First-principles data

Calculations on interphase-boundary diffusion of S along coincidence-matched Cu(111)/β-Si3N4(0001) (domain-matched at 9:1 surface unit cells, 0° twist, Si3N4 carrying strains of -0.3% and -0.3%) with GGA-PBEsol (remark: the same calculation in r2SCAN missed its lab check; an idealized interface) yield an energy of the pair of substitutional S and a vacancy on Cu sites above the most stable state of S there of 0.29 eV and an energy of the S interstitial or interstitialcy above the most stable state of S there of 0.40 eV.